Computed values

[DFT-PBEsol] (100)-oriented Sr₂CeO₄ surface in Pbam, 12.1 Å thick film: E_vac − E_CBM = 2.95 eV